Simulation summary

Within r2SCAN+rVV10, K₂NaY₅Bi₄Se₂ (space group R-3m) is found to have a ΔE_f of -1.21 eV per atom.